Calculated properties

According to DFT-LDA, cuprite-type Ag2O (remark: doubtful: the gap is so narrow that the bands may be crossed or inverted) has a calculated band gap Eg of 0.11 eV. As measured, Ag2O (Pn-3m) has a band gap of 1.35 eV (approximate). At the DFT (PBE) level, Cs3ClBr2 (space group P-6m2) shows a calculated band gap Eg of 4.34 eV. At the DFT (PBE) level, Al5Mo (space group R-3c) shows a calculated band gap Eg of 0.00 eV. According to DFT (r2SCAN), LiSbSe2 (space group Cm) (+3% biaxial strain in the (001) plane, other dimensions held) has a calculated band gap Eg of 0.19 eV.